DFT results

Within LAK, Hf2Co2Zn [Immm, No. 71] is found to have a D(E) averaged from about 0.2 eV below to about 0.2 eV above E_F of 0.769 states/eV per atom.
Within GGA-PBEsol, YTaN2O [P2_1/c, No. 14] is found to have a cell volume per atom of 12 Å³ per atom.
Sr2Cu3O5 [Cmmm, No. 65] (uniaxially strained by -1.6% along [100]) was studied in HSE, where its D(E) averaged from about 0.2 eV below to about 0.2 eV above E_F equals 0.183 states/eV per atom, its E(ε) − E(0) equals -0.438 meV per atom and its uniaxial stress (+ tensile, − compressive) equals 1.012 GPa.
Pb4SnS3Se2 [I4/mmm, No. 139] (uniaxially strained by +2% along [110]) was studied in HSE, where its lattice constant a equals 4.298 angstrom, its length of lattice vector c equals 30.05 angstrom, its ρ_calc equals 7.191 g/cm^3, its mean distance to the closest neighbouring atom equals 2.945 angstrom, its shortest bond length from Sn to its first coordination sphere equals 2.966 angstrom and its longest center-to-vertex distance in the Sn coordination polyhedron equals 3.072 angstrom.